rhombohedral lanthanum formate in R3m, no. 160 by DFT (r2SCAN) → rms vibrational amplitude of lanthanum along a single axis at T = 298 K 0.081 angstrom, rms vibrational amplitude of hydrogen along a single axis at T = 298 K 0.222 angstrom, rms vibrational amplitude of carbon along a single axis at T = 298 K 0.118 angstrom, rms vibrational amplitude of oxygen along a single axis at T = 298 K 0.127 angstrom
SrAlH5 in Pbcm by DFT (r2SCAN) → rms vibrational amplitude of strontium along a single axis at T = 298 K 0.105 angstrom, rms vibrational amplitude of aluminum along a single axis at T = 298 K 0.093 angstrom, rms vibrational amplitude of hydrogen along a single axis at T = 298 K 0.162 angstrom
škáchaite (CaCo(CO3)2) by r²SCAN+U → rms vibrational amplitude of calcium along a single axis at T = 298 K 0.090 angstrom, rms vibrational amplitude of cobalt along a single axis at T = 298 K 0.081 angstrom, rms vibrational amplitude of carbon along a single axis at T = 298 K 0.083 angstrom, rms vibrational amplitude of oxygen along a single axis at T = 298 K 0.100 angstrom
monoclinic Ca2HfSnO6 in P2_1/c, no. 14 by DFT (r2SCAN) → rms vibrational amplitude of calcium along a single axis at T = 298 K 0.082 angstrom, rms vibrational amplitude of hafnium along a single axis at T = 298 K 0.055 angstrom, rms vibrational amplitude of tin along a single axis at T = 298 K 0.053 angstrom, rms vibrational amplitude of oxygen along a single axis at T = 298 K 0.081 angstrom
CmTeCl in P4/nmm by r²SCAN+rVV10 → one-dimensional rms displacement of Cm at 298 K 0.088 angstrom, rms vibrational amplitude of tellurium along a single axis at T = 298 K 0.088 angstrom, rms vibrational amplitude of chlorine along a single axis at T = 298 K 0.096 angstrom
tetragonal BaNdCuO2(BO3) in P4bm, no. 100 by DFT (r2SCAN) → rms vibrational amplitude of barium along a single axis at T = 298 K 0.084 angstrom, rms vibrational amplitude of neodymium along a single axis at T = 298 K 0.065 angstrom, rms vibrational amplitude of copper along a single axis at T = 298 K 0.070 angstrom, rms vibrational amplitude of boron along a single axis at T = 298 K 0.074 angstrom, rms vibrational amplitude of oxygen along a single axis at T = 298 K 0.092 angstrom
G-phase Ti6Co16Si7 by DFT (r2SCAN) → rms vibrational amplitude of titanium along a single axis at T = 298 K 0.072 angstrom, rms vibrational amplitude of cobalt along a single axis at T = 298 K 0.059 angstrom, rms vibrational amplitude of silicon along a single axis at T = 298 K 0.063 angstrom
anti-Ruddlesden-Popper Ca4Sb2O by r²SCAN+rVV10 → rms vibrational amplitude of calcium along a single axis at T = 298 K 0.101 angstrom, rms vibrational amplitude of antimony along a single axis at T = 298 K 0.090 angstrom, rms vibrational amplitude of oxygen along a single axis at T = 298 K 0.139 angstrom